Calculated properties

transition-state theory with Eckart tunneling on PW6B95-D3(BJ)//ωB97X-D3(BJ) gives the vapor-phase reaction of B(CH3)3 with SiH3N(CH3)2 to form B(CH3)2(N(CH3)2) and SiH3CH3 (remark: not checked against measurements) a base-10 logarithm of the limiting high-pressure rate constant k∞ in cm³ molecule⁻¹ s⁻¹ at 100 °C of -29.2, a base-10 logarithm of the limiting high-pressure rate constant k∞ in cm³ molecule⁻¹ s⁻¹ at 200 °C of -26.6, a base-10 logarithm of the limiting high-pressure rate constant k∞ in cm³ molecule⁻¹ s⁻¹ at 300 °C of -24.8 and a base-10 logarithm of the limiting high-pressure rate constant k∞ in cm³ molecule⁻¹ s⁻¹ at 400 °C of -23.5.
transition-state theory with Eckart tunneling on PBE0-D3(BJ)//ωB97X-D3(BJ) predicts that the protonolysis reaction Ga(CH3)3(g) + CH3CH2OH(g) → Ga(CH3CH2O)(CH3)2(g) + CH4(g) (remark: the same calculation in ωB97M-V missed its lab check on rates) has a base-10 logarithm of the limiting high-pressure rate constant k∞ in cm³ molecule⁻¹ s⁻¹ at 100 °C of -18.0, a base-10 logarithm of the limiting high-pressure rate constant k∞ in cm³ molecule⁻¹ s⁻¹ at 200 °C of -17.3, a base-10 logarithm of the limiting high-pressure rate constant k∞ in cm³ molecule⁻¹ s⁻¹ at 300 °C of -16.8 and a base-10 logarithm of the limiting high-pressure rate constant k∞ in cm³ molecule⁻¹ s⁻¹ at 400 °C of -16.5.
transition-state theory with Eckart tunneling on PBE0-D3(BJ)//ωB97X-D3(BJ) gives the gas-phase ligand exchange MoH2(EtCp)2 + SiH2Cl2 → MoH(EtCp)2Cl + SiH3Cl (remark: not checked against measurements) a base-10 logarithm of the limiting high-pressure rate constant k∞ in cm³ molecule⁻¹ s⁻¹ at 100 °C of -31.7, a base-10 logarithm of the limiting high-pressure rate constant k∞ in cm³ molecule⁻¹ s⁻¹ at 200 °C of -28.3, a base-10 logarithm of the limiting high-pressure rate constant k∞ in cm³ molecule⁻¹ s⁻¹ at 300 °C of -26.1 and a base-10 logarithm of the limiting high-pressure rate constant k∞ in cm³ molecule⁻¹ s⁻¹ at 400 °C of -24.6.
transition-state theory with Eckart tunneling on CCSD(T)//ωB97X-D3(BJ) predicts that the gas-phase addition of SiH2Cl2 to CrO2Cl2 to form CrO(SiH2ClO)Cl3 (remark: not checked against measurements; part of the path wasn't followed, so the barrier may be higher; may be far slower at low pressure; its basis overbinds saddles with such heavy atoms, so the barrier is probably too low) has a base-10 logarithm of the limiting high-pressure rate constant k∞ in cm³ molecule⁻¹ s⁻¹ at 100 °C of -34.1, a base-10 logarithm of the limiting high-pressure rate constant k∞ in cm³ molecule⁻¹ s⁻¹ at 200 °C of -30.1, a base-10 logarithm of the limiting high-pressure rate constant k∞ in cm³ molecule⁻¹ s⁻¹ at 300 °C of -27.4 and a base-10 logarithm of the limiting high-pressure rate constant k∞ in cm³ molecule⁻¹ s⁻¹ at 400 °C of -25.5.
transition-state theory with Eckart tunneling on ωB97M-V//ωB97X-D3(BJ) predicts that the protonolysis reaction SiBr2(OCH3)2(g) + CH3OH(g) → SiBr(OCH3)3(g) + HBr(g) (remark: this method missed its lab check on rates) has a base-10 logarithm of the limiting high-pressure rate constant k∞ in cm³ molecule⁻¹ s⁻¹ at 100 °C of -21.5, a base-10 logarithm of the limiting high-pressure rate constant k∞ in cm³ molecule⁻¹ s⁻¹ at 200 °C of -20.1, a base-10 logarithm of the limiting high-pressure rate constant k∞ in cm³ molecule⁻¹ s⁻¹ at 300 °C of -19.2 and a base-10 logarithm of the limiting high-pressure rate constant k∞ in cm³ molecule⁻¹ s⁻¹ at 400 °C of -18.5.
transition-state theory with Eckart tunneling on PBE0-D3(BJ)//ωB97X-D3(BJ) gives the ligand redistribution TiF4(g) + SiCl(CH3)3(g) → TiClF3(g) + SiF(CH3)3(g) (remark: not checked against measurements) a base-10 logarithm of the limiting high-pressure rate constant k∞ in cm³ molecule⁻¹ s⁻¹ at 100 °C of -25.4, a base-10 logarithm of the limiting high-pressure rate constant k∞ in cm³ molecule⁻¹ s⁻¹ at 200 °C of -23.2, a base-10 logarithm of the limiting high-pressure rate constant k∞ in cm³ molecule⁻¹ s⁻¹ at 300 °C of -21.7 and a base-10 logarithm of the limiting high-pressure rate constant k∞ in cm³ molecule⁻¹ s⁻¹ at 400 °C of -20.7.
transition-state theory with Eckart tunneling on ωB97M-V//ωB97X-D3(BJ) gives the gas-phase addition reaction between Ta((CH3)3CN)(N(CH3)2)3 and SiH2Cl2 that gives Ta(SiH2ClNC(CH3)3)(N(CH3)2)3Cl (remark: not checked against measurements; overstated, as the saddle lies below the reactants; may be far slower at low pressure) a base-10 logarithm of the limiting high-pressure rate constant k∞ in cm³ molecule⁻¹ s⁻¹ at 100 °C of -16.7, a base-10 logarithm of the limiting high-pressure rate constant k∞ in cm³ molecule⁻¹ s⁻¹ at 200 °C of -16.7, a base-10 logarithm of the limiting high-pressure rate constant k∞ in cm³ molecule⁻¹ s⁻¹ at 300 °C of -16.6 and a base-10 logarithm of the limiting high-pressure rate constant k∞ in cm³ molecule⁻¹ s⁻¹ at 400 °C of -16.5.
transition-state theory with Eckart tunneling on r2SCAN-D4//ωB97X-D3(BJ) gives the ligand redistribution MoI4(g) + SiH(CH3)3(g) → MoHI3(g) + SiI(CH3)3(g) (remark: not checked against measurements) a base-10 logarithm of the limiting high-pressure rate constant k∞ in cm³ molecule⁻¹ s⁻¹ at 100 °C of -26.4, a base-10 logarithm of the limiting high-pressure rate constant k∞ in cm³ molecule⁻¹ s⁻¹ at 200 °C of -24.0, a base-10 logarithm of the limiting high-pressure rate constant k∞ in cm³ molecule⁻¹ s⁻¹ at 300 °C of -22.3 and a base-10 logarithm of the limiting high-pressure rate constant k∞ in cm³ molecule⁻¹ s⁻¹ at 400 °C of -21.2.
transition-state theory with Eckart tunneling on PBE0-D3(BJ)//ωB97X-D3(BJ) predicts that the gas-phase reaction of RuOF4 with (CH3)3CNH2 giving RuO((CH3)3CNH)F3 and HF (remark: the same calculation in ωB97M-V missed its lab check on rates; overstated, as the saddle lies below the reactants) has a base-10 logarithm of the limiting high-pressure rate constant k∞ in cm³ molecule⁻¹ s⁻¹ at 100 °C of -9.5, a base-10 logarithm of the limiting high-pressure rate constant k∞ in cm³ molecule⁻¹ s⁻¹ at 200 °C of -9.9, a base-10 logarithm of the limiting high-pressure rate constant k∞ in cm³ molecule⁻¹ s⁻¹ at 300 °C of -10.6 and a base-10 logarithm of the limiting high-pressure rate constant k∞ in cm³ molecule⁻¹ s⁻¹ at 400 °C of -11.2.
transition-state theory with Eckart tunneling on PBE0-D3(BJ)//ωB97X-D3(BJ) gives the gas-phase ligand exchange Rh(Me-amd)(CO)2 + GeH4 → RhH(CO)2 + GeH3N(C(CH3)(NCH3))(CH3) (Me-amd: N,N'-dimethylacetamidinate) (remark: not checked against measurements) a base-10 logarithm of the limiting high-pressure rate constant k∞ in cm³ molecule⁻¹ s⁻¹ at 100 °C of -24.5, a base-10 logarithm of the limiting high-pressure rate constant k∞ in cm³ molecule⁻¹ s⁻¹ at 200 °C of -20.9, a base-10 logarithm of the limiting high-pressure rate constant k∞ in cm³ molecule⁻¹ s⁻¹ at 300 °C of -19.2 and a base-10 logarithm of the limiting high-pressure rate constant k∞ in cm³ molecule⁻¹ s⁻¹ at 400 °C of -18.4.
transition-state theory with Eckart tunneling on r2SCAN-D4//ωB97X-D3(BJ) predicts that the gas-phase abstraction Ni(Me-amd)2 + H → Ni(CH3NC(CH2)NCH3)(Me-amd) + H2 (Me-amd: N,N'-dimethylacetamidinate) (remark: not checked against measurements) has a base-10 logarithm of the limiting high-pressure rate constant k∞ in cm³ molecule⁻¹ s⁻¹ at 100 °C of -10.4, a base-10 logarithm of the limiting high-pressure rate constant k∞ in cm³ molecule⁻¹ s⁻¹ at 200 °C of -10.4, a base-10 logarithm of the limiting high-pressure rate constant k∞ in cm³ molecule⁻¹ s⁻¹ at 300 °C of -10.4 and a base-10 logarithm of the limiting high-pressure rate constant k∞ in cm³ molecule⁻¹ s⁻¹ at 400 °C of -10.3.
transition-state theory with Eckart tunneling on CCSD(T)//ωB97X-D3(BJ) predicts that the protonolysis reaction BBr2OCH3(g) + CH3OH(g) → BBr(OCH3)2(g) + HBr(g) (remark: the same calculation in ωB97M-V missed its lab check on rates; its basis overbinds saddles with such heavy atoms, so the barrier is probably too low) has a base-10 logarithm of the limiting high-pressure rate constant k∞ in cm³ molecule⁻¹ s⁻¹ at 100 °C of -16.3, a base-10 logarithm of the limiting high-pressure rate constant k∞ in cm³ molecule⁻¹ s⁻¹ at 200 °C of -16.0, a base-10 logarithm of the limiting high-pressure rate constant k∞ in cm³ molecule⁻¹ s⁻¹ at 300 °C of -15.8 and a base-10 logarithm of the limiting high-pressure rate constant k∞ in cm³ molecule⁻¹ s⁻¹ at 400 °C of -15.6.